TM gives Bi substituting for Te (site 1 of 3) in a sheet of Mo1 Se1 Te3 W1 (1 in 18) (remark: doubtful) a work function of 5.07 eV.
r2SCAN+SOC predicts that Zr3IrRh2Zn3 (P-62m) (remark: doubtful: it includes the strain energy of another functional's geometry) has a formation energy of -0.66 eV/atom.
PBEsol predicts that Co4 Ga5 Rh1 (P4/mmm, #123) has a formation energy of -0.40 eV/atom.
r2SCAN gives the Co3 Fe4 Ni2 Pt1 (110) surface (P4mm, #99) (4.0 Å film) (remark: doubtful) a magnetic moment of 2.05 μB/atom.
SevenNet-l3i5 (machine-learned potential) gives Al3 Ge2 Si1 Sr3 Zn6 (C2, #5) a transverse speed of sound in a polycrystal of 2.012 km/s and an elastic Debye temperature of 245.8 K.
r2SCAN predicts that Re substituting for Sc in cubic ScN (1 in 16) (remark: doubtful) has a largest spin moment on one atom of 1.170 μB.
HSE06 gives the Cd1 Cl6 Cs1 Sc1 (112̄0) surface (P312, #149) (10.0 Å film) a mean distance to the nearest neighbour of 2.546 Å, a distance between the film's outermost nuclei of 9.776 Å and a shortest distance between two atoms of 2.306 Å.
MACE-MPA-0 (machine-learned potential) predicts that HfTiTaFe (Fmmm) has a volume of 16.7 Å³/atom.
PBEsol predicts that Sn substituting for Hf (next to 2 S and 4 Se) in a sheet of Hf2 S7 Se3 Zr3 (1 in 4) (remark: doubtful: it relaxed to a cell whose proportions differ from the given one's by over 8%) has a calculated widest gap near the Fermi level of 0.438 eV and a calculated gap between filled and empty levels of 0.438 eV.
r2SCAN gives Cd3Zn13Au2Se12Te6 (Cm) (middle pair) a lattice constant a of 15.44 Å, a lattice constant b of 12.50 Å, a lattice constant c of 10.01 Å and a shortest distance between the two Au atoms of 5.088 Å.
r2SCAN gives Ge1 Pt2 Si2 (P2₁/m, #11) a shortest distance between two atoms of 2.375 Å.
PBEsol gives a neutral Au monovacancy (site 2 of 5) in Ag1 Au7 In6 Sn2 (Pmm2, #25) (32-atom cell) a density of states within about 0.4 eV of the Fermi level of 0.336 states/eV per atom.
MS-PBEl predicts that In1 Mn1 V6 (Pm3̄, #200) has a density of states within about 0.4 eV of the Fermi level of 0.966 states/eV per atom.
HSE06 gives the (100) surface of Pd4AuSn (C2/m) (12.5 Å film) a work function of 4.39 eV.
HSE12s gives the Mg1 P1 Pd3 (010) surface (P2₁/m, #11) (7.8 Å film) a work function of 4.60 eV.
PBEsol gives a neutral C monovacancy in C2 N2 Nb1 Ti3 (Cmmm, #65) (32-atom cell) a density of states within about 0.4 eV of the Fermi level of 0.371 states/eV per atom.